r²SCAN with independent particles and HSE06's gap, at long wavelengths gives MgZn2S3 (Cmc21) a static birefringence Δn (IPA) of 0.016 and a n(0) (IPA) of 2.17.